First-principles data

[PBEsol] InGa2BN4 [Cm, monoclinic], pressure: 5 GPa: hole eff. mass (directional harmonic avg.) = 0.464 m_e
[PBE] RuIr [Pm-3m, cubic], at the lattice parameters of RuAl: net magnetic moment μ = 0.30 Bohr magnetons per atom